formula  system  theory  remark  nuclear quadrupole coupling constant C_Q of ⁷¹Ga [MHz]
InGaZnO4 in the amorphous state  Ga atom (bonded to 4 O; 3.97 Å from the defect) at an O vacancy (charge 0; the missing O was bonded to 2 In and 1 Ga; nearest metals In at 1.9 Å, In at 1.9 Å, Ga at 3.0 Å, In at 3.1 Å and Ga at 3.5 Å)  HSE06 on r²SCAN geometries  such values missed their lab check; a learned potential made the glass; the sign means little, as η is near 1  -15.3